{"compound": "CdGe2O5", "space_group": "P-1", "system": "Au(Cd), 1 in 4", "method": "r2SCAN meta-GGA", "net spin moment of the cell [μB]": 1, "largest spin moment on one atom [μB]": 0.533}
{"compound": "CuTa2O6", "space_group": "Immm", "system": "W(Ta), 1 in 8", "method": "LDA+U", "net spin moment of the cell [μB]": 3, "largest spin moment on one atom [μB]": 0.508}
{"compound": "CaNiN", "space_group": "P4_2/mmc", "system": "Cu(Ni), 1 in 8", "method": "r²SCAN+rVV10", "remark": "doubtful", "net spin moment of the cell [μB]": 3.263}
{"compound": "RbKSn2Bi2", "space_group": "P3m1", "system": "V(Bi)⁰ (site 1 of 2), 24-atom cell", "method": "TASK", "remark": "doubtful: the moment doesn't fit the electron count, so bands are partly filled on this k-mesh", "net spin moment of the cell [μB]": 1.111, "largest spin moment on one atom [μB]": 0.161}
{"compound": "MoWO6", "space_group": "P4mm", "system": "F(i)⁰, 32-atom cell", "method": "r2SCAN meta-GGA", "net spin moment of the cell [μB]": 0.999, "largest spin moment on one atom [μB]": 0.658}
{"compound": "rock-salt ZnO", "space_group": "Fm-3m", "system": "Zn-site vanadium, 3.7% V", "method": "r²SCANh", "net spin moment of the cell [μB]": 2.993, "largest spin moment on one atom [μB]": 2.571}
{"compound": "InAl5P2As4", "space_group": "Pm", "system": "Cd(In), 1 in 4", "method": "AK13", "remark": "doubtful: the moment doesn't fit the electron count, so bands are partly filled on this k-mesh", "net spin moment of the cell [μB]": 0.766, "largest spin moment on one atom [μB]": 0.119}
{"compound": "Mg3HgSe4", "space_group": "Pmn21", "system": "Ag substituting for Hg, 1 in 4", "method": "HLE16", "net spin moment of the cell [μB]": 0.997, "largest spin moment on one atom [μB]": 0.196}
{"compound": "Cs2NaTlF6", "space_group": "Fm-3m", "system": "Na(i)⁰, 40-atom cell", "method": "GGA-PBEsol", "remark": "doubtful", "net spin moment of the cell [μB]": 0.320, "largest spin moment on one atom [μB]": 0.024}
{"compound": "thortveitite (Sc2Si2O7)", "space_group": "C2/m", "system": "Li(Si), 1 in 6", "method": "rSCAN", "net spin moment of the cell [μB]": 3, "largest spin moment on one atom [μB]": 0.622}
{"compound": "Sr3Ti2SnO9", "space_group": "P-3m1", "system": "neutral O vacancy (next to 2 Ti), 30-atom cell", "method": "TASK", "net spin moment of the cell [μB]": 2, "largest spin moment on one atom [μB]": 0.380}
{"compound": "Bi4Ta2O11", "space_group": "P-1", "system": "Ru(Ta) (site 2 of 2), 1 in 4", "method": "r²SCAN+D3(BJ)", "net spin moment of the cell [μB]": 3, "largest spin moment on one atom [μB]": 1.679}
{"compound": "RbLi2F3", "space_group": "I4/mmm", "system": "neutral F vacancy (4-fold site), 30-atom cell", "method": "WC", "net spin moment of the cell [μB]": 1, "largest spin moment on one atom [μB]": 0.024}
{"compound": "rock-salt BaO", "system": "As(O), 1 in 16", "method": "r²SCAN+D3(BJ)", "net spin moment of the cell [μB]": 1, "largest spin moment on one atom [μB]": 0.536}
{"compound": "La3AgSiSe7", "space_group": "P6_3", "system": "Sb(Se) (site 1 of 3), 1 in 28", "method": "vdW-DF2", "net spin moment of the cell [μB]": 1.01, "largest spin moment on one atom [μB]": 0.219}
{"compound": "zinc-blende SiGe", "space_group": "F-43m", "system": "Re(Si), 1 in 27", "method": "vdW-DF-cx", "remark": "doubtful", "net spin moment of the cell [μB]": 0.242, "largest spin moment on one atom [μB]": 0.163}
{"compound": "Rb4KF5", "space_group": "Immm", "system": "V(F)⁰ (site 2 of 3), 30-atom cell", "method": "DFT-LDA", "remark": "doubtful: the moment doesn't fit the electron count, so bands are partly filled on this k-mesh", "net spin moment of the cell [μB]": 0.667, "largest spin moment on one atom [μB]": 0.100}
{"compound": "PdF4", "system": "Co substituting for Pd in a sheet, 1 in 4", "method": "MGGAC", "net spin moment of the cell [μB]": 2.981, "largest spin moment on one atom [μB]": 2.747}
{"compound": "Si2CN4", "space_group": "Pc", "system": "Si-site vanadium, 1 in 8", "method": "TASK", "net spin moment of the cell [μB]": 1, "largest spin moment on one atom [μB]": 1.068}
{"compound": "BeZnSe2", "space_group": "Cm", "system": "V(Be)⁰ (site 2 of 2), 32-atom cell", "method": "HSE12", "remark": "doubtful", "net spin moment of the cell [μB]": 2}
{"compound": "CsRbCa2Bi2", "space_group": "P4mm", "system": "neutral Rb vacancy, 24-atom cell", "method": "r2SCAN meta-GGA", "net spin moment of the cell [μB]": 1, "largest spin moment on one atom [μB]": 0.321}
{"compound": "Ti2Pd2InSb", "space_group": "Fdd2", "system": "neutral Ti vacancy, 24-atom cell", "method": "r²SCAN+D3(BJ)-ATM", "remark": "doubtful: the moment doesn't fit the electron count, so bands are partly filled on this k-mesh", "net spin moment of the cell [μB]": 3.438, "largest spin moment on one atom [μB]": 0.546}
{"compound": "La4NS3Cl3", "space_group": "P6_3mc", "system": "Ge(N), 1 in 4", "method": "DFT-LDA", "net spin moment of the cell [μB]": 1, "largest spin moment on one atom [μB]": 0.446}
{"compound": "YSc4In3N8", "space_group": "P2/m", "system": "V(In)⁰ (site 2 of 2), 32-atom cell", "method": "HLE16", "remark": "doubtful", "net spin moment of the cell [μB]": 3.001}